Calculated properties

NdIrInGa4 in P4/mmm was studied in GGA-PBEsol, where its magnetization M equals 0.47 Bohr magnetons per atom.
Within r²SCAN, a (11-20) slab of PbMn₂Cl₆ in P-31m, no. 162 (thickness t = 12.9 Å) is found to have a magnetization M of 1.11 Bohr magnetons per atom.